Simulation summary

Calculations on GeTe (R3m, no. 160) (polar rhombohedral structure, in tension along [10-11], other stresses relaxed) with DFT-PBEsol (remark: not checked against measurements; the functionals may not fail in the same way) yield an ε_eng at peak tensile stress of 30 %.
Calculations on Rh (Fm-3m) (in tension along [221], other stresses relaxed) with RPBE (remark: not checked against measurements; in r2SCAN an instability sets in before the peak) yield an ε_eng at peak tensile stress of 10 %.
With RPBE, we obtain for Pd (Fm-3m, no. 225) (in tension along [111], other stresses relaxed) (remark: not checked against measurements; in r2SCAN an instability sets in before the peak) an ε_eng at peak tensile stress of 25 %.
Calculations on Ni2Al3 (P-3m1, no. 164) (D513 structure, in tension along [2-1-10], other stresses relaxed) with DFT-PBEsol (remark: not checked against measurements; in r2SCAN an instability sets in before the peak) yield an ε_eng at peak tensile stress of 22.5 %.